Crystal, Case, Method, Remark, C Bader charge (ground state) [e], Bader charge of C with the core hole (hole charge included) [e], Bader electron gain ΔN of the adsorbate in response to core ionization (overestimates the transferred charge)
(101̄0)-oriented β-Si₃N₄ with surface concentrations of 4.5 × 10¹⁴ NH₂/cm² and 4.5 × 10¹⁴ NH/cm², "C atom (in C5H7O2, which has no bond to the surface; bonded to O and 2 C; one of 2 alike) of reacted acetylacetone (enol) (split into C5H7O2 (with no bond to the surface) and H (on N)), adsorption density 0.76 nm⁻²", r2SCAN on r2SCAN+rVV10 geometries, other products may be lower, 0.82, -0.30, 0.13